[PBEsol] β-Si3N4(0001) with 6.0 Cl and 6.0 NH per nm², band of the antisymmetric Si-N stretch of NH bonded to two Si (mixed with the bend of NH bonded to two Si; 9 modes per cell), 1.5 nm² cell (remark: not checked against measurements): IR band intensity per simulation cell (electric field along the surface normal) = 8.6 km/mol
[r2SCAN with HSE06 band edges] α-quartz germanium dioxide in P3121, interstitial silver (Ag_{i}) (remark: a lower state may be missing; an unsure finite-size correction): zero-phonon transition energy for electron capture by the q = +2 defect = 4.27 eV, dFC (electron capture, initial charge state +2) = 0.91 eV, average phonon energy for electron capture in charge state +2 = 60 meV, classical barrier for nonradiative electron capture in the +2 charge state = 3.09 eV, emission FWHM at room temperature for electron capture in charge state +2 = 0.61 eV
[r2SCAN on HSE06 geometries] monoclinic HfO2 in P21/c, C on O's site next to Sn on Hf's site, charge -1, spin 1/2, on the O site with 4 Hf at a mean 2.20 Å, about C1 symmetry, nucleus: Hf with 6 O at 2.06 to 2.27 Å and 1 C at 2.28 Å, 2.28 Å from the atom with the most spin (remark: this charge is never the stable one; the isotropic part lacks core polarization): A_iso(¹⁷⁷Hf) = -18.1 MHz, ¹⁷⁷Hf anisotropic hyperfine parameter b (A∥ = a + 2b) = -0.82 MHz
[r²SCAN] amorphous In-Ga-O with In:Ga = 2:1, O atom (bonded to 1 In and 2 Ga; to 2 In and 2 Ga without the defect; 2.53 Å from the defect) at interstitial H (charge -1; as H on metal; nearest metals In at 1.7 Å, In at 2.7 Å, In at 2.9 Å, In at 3.3 Å and In at 3.4 Å) (remark: such values missed their lab check; a learned potential made the glass; usually not the lowest form at this charge; includes a lasting rearrangement of the glass): ¹⁷O quadrupole coupling constant (C_Q) = 6.40 MHz, quadrupolar asymmetry = 0.20
[PBE0-D3(BJ)/SMD//B3LYP-D4] aqueous cleavage of the Si-N bond of SiCl(OH)2-NHSiH3 (a cluster model of nitride with leftover Cl) by HO2⁻ (keeping its O-O bond), 3 further explicit waters, etchant at 1 mol/L, associative path (remark: this method missed its lab check): Gibbs free energy of the reactant complex relative to the separated reactants at 25 °C = -30.6 kJ/mol, Gibbs free energy of the first transition state (Si-O bond formation) relative to the separated reactants at 25 °C = 18.6 kJ/mol, relative Gibbs energy of intermediate 1 (adduct, 25 °C, separated reactants = 0) = -25.6 kJ/mol, relative free energy of the second transition structure (H transfer) at 25 °C, with the sum of the isolated reactants set to zero = 23.9 kJ/mol, ΔG(separated reactants → adduct Int2) at 25 °C = -0.6 kJ/mol, Gibbs energy ΔG of transition state 3 (hydrogen transfer step) with respect to infinitely separated reactants at 25 °C = 20.9 kJ/mol
[r²SCAN] diamond (carbon), carbon–carbon defect pair (C_{i}–C_{i}), charge -1, C1 symmetry, further mode above the host's phonon bands: the 3rd highest of 3, largest on a C with 4 C as neighbours: harmonic wavenumber = 1438 1/cm
[HSE06] In_i point defect near the interface of a-HfO2 on a-In3GaZn2O8, 1.0 Å into the amorphous HfO2 from interface 1, bonded to 4 O at charge +3, bonded to 1 In + 3 O at charge +1 (remark: one site in one model; a metastable level; includes a wider rearrangement of the stack; not converged with the cell's size; this method missed its lab check): Fermi level above the amorphous HfO2 VBM at which charge states +2 and +1 have equal formation energy = 1.75 eV, thermodynamic transition level (+2/+1), energy below the conduction band minimum of amorphous HfO2 = 3.81 eV
[r2SCAN+rVV10] H/Si(100)-(2×1) with H-Si-Si-H dimers, etch step (*Si)2(*SiH)Si• + Br2(g) → (*Si)2(*SiH)SiBr + Br(g) (the dangling bond taking Br from Br2), 1.18 nm² cell (remark: not checked against measurements; without the halogen atom's spin-orbit coupling): energy of the separated products relative to the separated reactants = -1.47 eV, energy change on forming the adsorbed products from the separated reactants = -2.04 eV
[HSE06-D3(BJ)//r2SCAN+rVV10] amorphous Si2N2O terminated with 1.7 NH2, 3.4 OH and 3.4 NH groups per nm², etch step (*O)Si(OH)3 + H2O(g) + H2O(g) → *OH + H2O(g) + Si(OH)4(g) (H2O breaking the last Si-O back bond, with a second H2O as the proton's relay; once the site has reacted with 2 H2O), at the Si that starts bonded to O at 1.62, O at 1.63, O at 1.63 and O at 1.68 Å, whose 1.68 Å bond breaks, 1.18 nm² cell (remark: not checked against measurements; one patch of a glass that a learned potential made; one site of one small amorphous model; the surface is metastable, as it has a lower form): coadsorption energy E_coads of both reactant molecules (negative = bound) = -1.43 eV
[LAK on r2SCAN geometries] amorphous InGaZnO_x (In/Ga/Zn molar ratio 1/4/1), Ga atom (bonded to 4 O; 3.54 Å from the defect) at an O vacancy holding two H (charge 0; as two H on metals; the missing O was bonded to 2 Ga and 1 Zn; nearest metals Ga at 1.8 Å, Ga at 2.4 Å, Zn at 2.6 Å, Ga at 3.0 Å and Ga at 3.6 Å) (remark: such values missed their lab check; a learned potential made the glass; includes a lasting rearrangement of the glass): ⁷¹Ga quadrupole coupling constant (C_Q) = 20.3 MHz
[transition-state theory with Eckart tunneling on PBE0-D3(BJ)//ωB97X-D3(BJ)] bimolecular gas-phase addition step BCl3 + CrO2Cl2 → CrO(BCl2O)Cl3 (remark: not checked against measurements; part of the path wasn't followed, so the barrier may be higher; may be far slower at low pressure): log10 of the high-pressure-limit rate constant (cm³ molecule⁻¹ s⁻¹) at 100 °C = -22.7, log10 of the high-pressure-limit rate constant (cm³ molecule⁻¹ s⁻¹) at 200 °C = -21.1, log10 of the high-pressure-limit rate constant (cm³ molecule⁻¹ s⁻¹) at 300 °C = -20.1, log10 of the high-pressure-limit rate constant (cm³ molecule⁻¹ s⁻¹) at 400 °C = -19.3
[r2SCAN ΔSCF] amorphous InGaZnO_x (In/Ga/Zn molar ratio 1/3/2), In atom (with a share of the trapped electrons; neighbours O at 2.07, 2.13 and 2.18 Å; nearest metal Zn at 2.80 Å; 1.58 Å from the defect) at an O vacancy (charge 0; the missing O was bonded to 1 In, 2 Ga and 1 Zn; nearest metals In at 1.6 Å, Ga at 2.0 Å, Zn at 2.1 Å, Ga at 2.2 Å and Zn at 3.6 Å) (remark: not checked against measurements; a learned potential made the glass): In 3d core-level binding energy shift relative to the In average in the defect-free film = -0.60 eV
[PBEsol ΔSCF on HSE06 geometries] orthorhombic Hf0.5Zr0.5O2(100) on amorphous SiO2, Hf atom (bonded to 7 O at 2.07 to 2.25 Å; 5.8 Å from the defect's centre; 3.7 Å into the orthorhombic Hf0.5Zr0.5O2 from the interface) at interstitial H (charge +1; 3.9 Å into the orthorhombic Hf0.5Zr0.5O2 from the interface) in a stack (remark: atoms' shifts narrowly missed their lab check; one small model of the interface; the alloy is an ordered stand-in; the frozen core made Hf's shifts 21% too large in test molecules): Hf 4f core-level binding energy shift, referenced to the mean line inside orthorhombic Hf0.5Zr0.5O2 without the defect = 0.09 eV, Hf 4f initial-state shift relative to the mean line in orthorhombic-phase Hf0.5Zr0.5O2 without the defect = 0.08 eV, final-state binding-energy shift ΔE_final of Hf 4f w.r.t. the interior average of defect-free o-phase Hf0.5Zr0.5O2 = 0.01 eV
[rev-vdW-DF2] elementary step cyclo[CCCH2CH2CCCHCH]* → cyclo[CCCH2CHCCCHCH]* + H* on the Ir(100) surface (remark: this method missed its lab check): transition-state energy relative to the adsorbed reactant = 0.92 eV
[HSE06] zircon-type hafnium silicate, iron-on-hafnium substitution (FeHf), charge -1, spin 5/2, about D2d symmetry, nucleus: Hf with 8 O at 2.06 to 2.28 Å, 3.56 Å from the atom with the most spin, mean of 4 alike (remark: hardly checked against measurements for such a metal; the isotropic part lacks core polarization): A_iso(¹⁷⁷Hf) = -0.74 MHz, ¹⁷⁷Hf anisotropic hyperfine parameter b (A∥ = a + 2b) = 0.09 MHz
[RPBE-D3//r2SCAN+rVV10] SiMe3Cl adsorbed on amorphous Ta2O5 with 4.7 OH per nm², coverage 0.79 per nm², reacted: split into SiC3H9 (on O) and Cl (unbound), 1 Si-Cl bond opened (remark: not checked against measurements; one small patch, and a learned potential made the glass; the surface is metastable, as it has a lower form; other products may be lower): reactive adsorption energy relative to the gas-phase molecule (negative = exothermic) = -1.35 eV
[HISS] wurtzite gallium nitride in P63mc, vacancy–manganese defect pair (VN–MnGa), net spin 3 μB at charge +2 and 4 μB at charge +1 (remark: this method missed its lab check): trap level Et − Ev (2+/+) = 0.72 eV, trap depth Ec − Et (2+/+) = 3.34 eV
[HSE06 ΔSCF on r2SCAN geometries] amorphous InGaZnO_x (In/Ga/Zn molar ratio 4/2/3), In atom (neighbours O at 2.05, 2.06, 2.07, 2.09 and 2.52 Å; nearest metal Zn at 3.18 Å; 2.58 Å from the defect) at interstitial H (charge +1; as a hydroxyl; nearest metals In at 2.6 Å, In at 2.7 Å, In at 2.8 Å, In at 2.9 Å and Ga at 3.1 Å) (remark: not checked against measurements; a learned potential made the glass; without the cell's charged background, about 0.2 eV higher per unit of positive charge): In 3d core-level binding energy shift relative to the In average in the defect-free film = 0.31 eV
[r²SCAN] interstitial Y in amorphous SiBCN containing 8% H, charge +1, mean over cells' lowest sites (remark: the glass is a bond-switching model; the guest binds to a flaw of the glass in some cells): Bader charge on the Y atom = 2.11 e, net magnetic moment (spin) = 0.0 Bohr magnetons
[HISS] Si-site La near the boundary between SiO2 and polar-face 4H-SiC, 0.9 Å into the 4H-SiC from interface 2, the C face, (000-1), of 4H-SiC against SiO2, at a site bonded to 4 C (remark: one site in one model; includes a wider rearrangement of the stack; not converged with the cell's size; its depth differs with its charge): defect level (-1/-3) above EV of 4H-SiC = 2.74 eV
[ωB97X-D3(BJ)] transition state of the gas-phase protolysis SiH(N(CH3)2)(OCH3)2 + CH3OH → Si(N(CH3)2)(OCH3)3 + H2, singlet path: Si-H distance (breaking bond) = 1.79 angstrom, Mayer bond order of the breaking Si–H bond = 0.47, H-O distance (breaking bond) = 1.13 angstrom, Mayer bond order of the breaking H–O bond = 0.52, length of the developing silicon–oxygen bond = 1.86 angstrom, Mayer bond order between the bond-forming Si and O atoms = 0.65
[r2SCAN on r2SCAN+rVV10 geometries] O-covered Mo(110) (0.50 ML, threefold sites, 2×1), Cl atom (bonded to W, and to 3 Mo of the surface) of intact adsorbed WCl5, coverage 0.89 per nm² (remark: partly dissociated, with a bond stretched by over 18%; at best metastable, as a reacted form is lower): ground-state Bader charge of Cl = -0.59 e, Bader charge on core-ionised Cl, counting the hole's positive charge = -0.07 e, Bader electrons gained by the adsorbate upon core-hole creation (overestimates the charge transfer) = 0.59
[r2SCAN+rVV10//rev-vdW-DF2] the reaction AlF2* → AlF* + F* on Al-terminated D023-ZrAl3(110) (remark: this method puts whole depositions too far uphill): reaction energy at infinite separation of the adsorbed species = 0.28 eV
[HSE06 on r2SCAN geometries] Si-doped InAlP2 (P-4m2, 6.25% of In sites substituted, 6.8×10²⁰ cm⁻³), ordered alloy, periodic array of neutral dopants, at the undoped r2SCAN lattice, no spin-orbit coupling (remark: this method missed its lab check): calculated band gap change of the undoped host at the same electron concentration in a jellium background = -0.042 eV
[r2SCAN on HSE06 geometries] c-boron nitride, vacancy–beryllium defect pair (VN–BeB), charge +1, spin 1/2, about C3v symmetry, nucleus: B with 4 N at 1.55 to 1.57 Å, 2.57 Å from the atom with the most spin, mean of 3 alike, the higher in isotropic coupling's size of 2 such: Voronoi atomic spin population ρ = 0.004 electrons
[PBEsol] O diffusion along the coincidence interface between Rh (111) and the N-terminated (0001) face of WC-type TaN, matched at 16:13 surface cells, rotated by 13.9°, TaN strained by 1.5% and 1.5% (remark: the same calculation in r2SCAN missed its lab check; an idealized interface): interstitial O migration energy along [-101] = 1.40 eV, interstitial O migration energy along [1-21] = 1.40 eV
[optB88-vdW//rev-vdW-DF2] reaction Ru(acac)2(CO)2* → Ru(acac)2(CO)* + CO* on Al-terminated RuAl(100) precovered with 1.9 acac per nm², 1.61 nm² cell, acac: acetylacetonate (remark: the same calculation in rev-vdW-DF2 missed its lab check on clean surfaces' barriers; an adsorbed state may be short-lived): transition-state energy relative to the adsorbed reactant = 1.27 eV
[PBE0-D3(BJ)//ωB97X-D3(BJ)] protolysis WO2Cl2 + (CH3)3CNH2 → WO2((CH3)3CNH)Cl + HCl (gas phase) (remark: the same calculation in ωB97M-V missed its lab check on transition metals' reaction enthalpies): molar reaction enthalpy ΔrH at T = 298 K = 10.5 kJ/mol
[LAK with a full core hole on r2SCAN geometries] amorphous In-Zn-O with In:Zn = 1:5, O atom (of a hydroxyl; neighbours Zn at 2.01 Å (which has 4 O), Zn at 2.08 Å (5 O), In at 2.25 Å (5 O); H at 0.991 Å; 0.99 Å from the defect) at interstitial H (charge +1; as a hydroxyl; nearest metals Zn at 2.4 Å, In at 2.8 Å, Zn at 2.8 Å, Zn at 2.8 Å and In at 2.9 Å), 1 eV broadening, energy scale calibrated to ZnO's measured peak (remark: such values missed their lab check; a learned potential made the glass; includes a lasting rearrangement of the glass): O K-edge onset energy (σ = 0.25 Mb) = 533.46 eV, centroid energy of the O K-edge absorption spectrum between 528 and 548 eV = 539.58 eV, photon energy of the 1st of 3 absorption maxima at the oxygen K edge = 536.0 eV, O K-edge absorption peak energy (2nd of 3 peaks) = 539.1 eV, O K-edge absorption peak energy (3rd of 3 peaks) = 547.2 eV
[HSE06 ΔSCF] amorphous In2O3 capped with amorphous HfO2, added Al atom (bonded to 5 O at 1.84 to 1.91 Å; 0.3 Å into the amorphous In2O3 from the interface) at Al on In's site with added H (charge +1; 1.0 Å into the amorphous HfO2 from the interface) in a stack (remark: atoms' shifts narrowly missed their lab check; one small model of the interface): Al 2p BE vs. amorphous In2O3 VBM (calibrated to one measured line) = 71.81 eV
[RPBE on r2SCAN geometries] Na on Nb's site in amorphous Ni60Nb40, mean over sites (remark: the same calculation in r2SCAN missed its lab check; a learned potential made the glass; only 1 site gave a value; sites were chosen for an easy hop of the host's atom): relative activation energy for vacancy hopping vs Nb (barrier difference less binding) = -0.56 eV
[RPBE] Co replacing Si at the Ti-terminated TiN(111)/C54 TiSi2(001) coincidence interface, one solute atom per 1.38 nm², matched at 7:19 surface cells, rotated by 4.2°, TiN strained by -3.1% and -3.6%, with a the shortest axis and c the longest (remark: the same calculation in r2SCAN missed its lab check; an idealized interface, with no sites tried inside the TiN; may depend strongly on the coverage; the host has moments that may be an artifact; the interface was relaxed in a higher electronic state; the conductor would break within itself first): Rice-Wang embrittlement energy per solute atom, signed negative for embrittlers and positive for cohesion enhancers, solute ending up on the TiN fracture surface = 1.23 eV